B2 C2 Ca1 (I4/mcm, tetragonal) by the RPA on formation and cohesion (on r2SCAN's orbitals) -> formation energy by the RPA -0.42 eV per atom, cohesive energy by the RPA 5.81 eV per atom
Fe1 Ru1 (Pm-3m, cubic) by r2SCAN -> bulk modulus 230 GPa
CoGa2 (P4/mmm) by r2SCAN -> largest atomic moment 0.07 μB, magnetisation 0.02 T, size of the spin polarisation at Fermi level 4 %
Zn3ZrO5 (P63/mmc) by r2SCAN -> calculated band gap 2.3 eV
Ca4 Mg1 Pd1 Si2(321) (I4/mcm, tetragonal) by r2SCAN -> surface energy 0.9 J/m²
Bi2 Sb1 Te6 Y1 (C2/m, monoclinic) by r2SCAN+rVV10 -> formation energy -0.6 eV per atom
Ge2 Li1 Mg1 Mn2 (P4mm, tetragonal) by r2SCAN -> gain of a non-collinear order over the lowest collinear one 15.5 meV per magnetic atom, gain of a non-collinear order with the crystal held 20.8 meV per magnetic atom, gain of a non-coplanar order over the lowest flat or collinear one 0.0 meV per magnetic atom, gain of the lowest order found, collinear or not, over the try's own 15.5 meV per magnetic atom, angle between the nearest spins that lie on no one line 115 °, net moment per magnetic atom with spins free to turn 1.83 μB
double perovskite Sr2TmRuO6 by HSE06 (remark: 4f levels left out) -> calculated band gap 2.3 eV
Cr2InAs3 (R3m) by r2SCAN+rVV10 -> formation energy -0.2 eV per atom
Ba2 N8 Th1 Zr4 (I4/mmm, tetragonal) by HSE06 -> calculated band gap 1.0 eV
Al6 Fe1 Ga2 (P-62m, hexagonal) by PBEsol+DMFT at 600 K with a fixed double counting, paramagnetic -> paramagnet's gap by DMFT 0.0 eV, mass enhancement by DMFT 1.50, electronic heat capacity coefficient γ by DMFT, per formula unit 15.0 mJ/(mol K²), largest instantaneous local moment along one axis by DMFT 1.65 μB, paramagnet's largest lasting local moment along one axis by DMFT 0.37 μB
As2 B1 Mn1 O8 (C2, monoclinic) by HSE06 -> bulk modulus in HSE06 40 GPa, shear modulus 34.9 GPa, Young's modulus in HSE06 81 GPa, polycrystalline Poisson's ratio 0.161
H6 Ir1 Mg1 Na1 (R-3m, rhombohedral) by r2SCAN -> formation energy -0.5 eV per atom
calcium acetylide (C2/m, monoclinic) by r2SCAN -> formation energy -0.1 eV per atom; vs experiment: CaC2 (C11, I4/mmm): formation enthalpy = -59.8 kJ/mol (298 K)
Ag1 F5 Fe1 (P-1, triclinic) by r2SCAN+U -> bulk modulus 36 GPa
MoSi (P213), (210) surface by r2SCAN -> surface energy 2.4 J/m²
Cr1 Mg1 S2 (C2/c, monoclinic) by a test of r2SCAN's magnetic order (no splitting calculated) -> mean altermagnetic splitting in HSE06 0.000 eV
CdAlSbSe (Pmn21) by r2SCAN+rVV10 -> density 4.95 g/cm³, energy above competing phases -12 meV/atom, cohesive energy 3.15 eV/atom
B4 C1 N3 Rb1 (Amm2, orthorhombic) by r2SCAN+rVV10 -> volume 14 Å³ per atom
NiTcO3 (R-3) by r2SCAN+U -> bulk modulus 191 GPa
Fe2 Pd1 Sn1 (Cmcm, orthorhombic) by r2SCAN -> largest atomic moment 2.95 μB, magnetisation 1.11 T, size of the spin polarisation at Fermi level 36 %, lead of parallel spins over the best other order 14 meV per magnetic atom
Mg5 O6 V1 (P-3m1, trigonal) by r2SCAN+U -> volume 9 Å³ per atom
Ge3 N3 Y1 (P1, triclinic) by r2SCAN -> formation energy -0.5 eV per atom
Pd3 Si3 Ti1 (Pnma, orthorhombic) by r2SCAN -> volume 15 Å³ per atom